Al₃Pt₂La₅ in Cmcm, #63; DFT (r2SCAN); formation energy -0.75 eV per atom
CrZnBaF₇ in P2₁/c, #14; r2SCAN+U; electrons per atom (filled shells, F 2p) 5.7; band centre from the valence band top (filled shells, F 2p) -3.49 eV